| crystal | system | functional | remark | ΔE_B(C 1s) relative to C bound to H, O and 2 C in the free Me2Al(OiPr) molecule [eV] |
|---|---|---|---|---|
| α-cristobalite SiO2(101) slab with single (Q3) silanols at a coverage of 4.9 nm⁻² | C atom (in C4H10AlO4; bonded to H, O and 2 C) of the adsorbed product of the step O-AlMe(OiPr)* + O3 → O-Al(OiPr)(CH2-OOOH)* (earlier: AlMe2(OiPr) monomer binds at O-H and loses Me as CH4), surface coverage 0.61 nm⁻² | PBEsol ΔSCF on r2SCAN+rVV10 geometries | not checked against measurements; the product may have lower forms | -0.04 |